Computed values

orthorhombic Ca4SbNTe (Cmcm) by r2SCAN+rVV10 → rms displacement along one axis at 298 K (Ca) 0.099 Å, rms displacement along one axis at 298 K (Sb) 0.090 Å, rms displacement along one axis at 298 K (N) 0.086 Å, rms displacement along one axis at 298 K (Te) 0.095 Å
hexagonal BaPdO3 (P63mc) by r²SCAN → elastic constant (C11) 125 GPa, elastic constant (C12) 44.0 GPa, elastic constant (C13) 25.4 GPa, elastic constant (C33) 196 GPa, elastic constant (C44) 9.2 GPa